Computed values

Task: estimate the PBEsol result for a thin (010)-oriented layer of Ta$_{2}$O$_{5}$ (tantala) (ca. 13 Å thick, outermost oxygen exchanged for sulfur).
Answer: work function 4.23 eV

Task: estimate the r²SCAN result for Au substituting for Pd in Pd2Al3 (C2/m) (under -1.5% of biaxial strain in the (11-20) plane, 1 in 12).
Answer: density of states within about 0.4 eV of the Fermi level 0.221 states/eV per atom

Task: estimate the PBEsol result for neutral V$_\text{Si}$ in zinc-blende SiGe (32-atom host supercell) (remark: doubtful: the moment doesn't fit the electron count, so bands are partly filled on this k-mesh).
Answer: net spin moment of the cell 0.664 μB and largest spin moment on one atom 0.026 μB

Task: estimate the PBEsol result for the (010) surface plane of IrPtGe$_{2}$ (Pmc2$_{1}$) (18.8 Å thick film).
Answer: computed band gap 0.00 eV

Task: estimate the LDA result for the (100) surface of CoNiSi4 (Pmmn) (3.8 Å film).
Answer: density of states within about 0.2 eV of the Fermi level 0.439 states/eV per atom

Task: estimate the PBE result for neutral V$_\text{C}$ in spherocobaltite (cobalt carbonate) (40-atom host supercell) (remark: doubtful: the moment doesn't fit the electron count, so bands are partly filled on this k-mesh).
Answer: net spin moment of the cell 1.89 μB and largest spin moment on one atom 2.483 μB

Q: What does rev-vdW-DF2 give for the (100) surface plane of LaPd$_{2}$Sb$_{2}$ (P4/nmm) (7.0 Å thick film)?
A: The density of states within about 0.2 eV of the Fermi level is 0.514 states/eV per atom.

Task: estimate the PBE+D3(BJ) result for neutral S$_\text{Mo}$ in TaMoS$_{4}$ (P$\bar{6}$m2) (24-atom host supercell).
Answer: density of states within about 0.4 eV of the Fermi level 0.454 states/eV per atom

Task: estimate the revPBE result for the (11-20) surface of CsRbI2 (R-3m) (13.5 Å film).
Answer: electron affinity 0.96 eV

Task: estimate the SevenNet-0 (machine-learned potential) result for YScN$_{2}$ (C2/m) (remark: without LO-TO splitting).
Answer: highest zone-center phonon frequency 612 cm⁻¹

Q: What does PBEsol give for Au$_\text{Pb}$ (site 5 of 5) in Pb$_{5}$SnS$_{4}$Se$_{2}$ (P1) (1 of 15 replaced)?
A: The computed gap between filled and empty levels is 0.000 eV.

Q: What does PBE give for the (010) surface of WIrO4 (Cmmm) (10.1 Å film)?
A: The work function is 4.77 eV.

Task: estimate the PBEsol result for O$_\text{N}$ in Re$_{2}$N (P6$_{3}$/mmc) (1 of 8 replaced).
Answer: density of states within about 0.4 eV of the Fermi level 0.380 states/eV per atom

Q: What does r²SCAN give for Sn3PbTe4 (Pm-3m)?
A: The computed gap between filled and empty levels is 0.163 eV.

Task: estimate the PET-OMAD-S (machine-learned potential) result for neutral Ge$_\text{i}$ in Si$_{4}$GeC$_{3}$ (P$\bar{4}$3m) (32 atoms per supercell, pure elements as reference).
Answer: formation energy 3.19 eV

Task: estimate the LDA result for Pd$_\text{Cu}$ (next to 2 Al, 5 Cu and 5 Ru) in Ru$_{3}$Cu$_{4}$Al$_{3}$ (Pm) (25% Pd doping).
Answer: density of states within about 0.4 eV of the Fermi level 0.637 states/eV per atom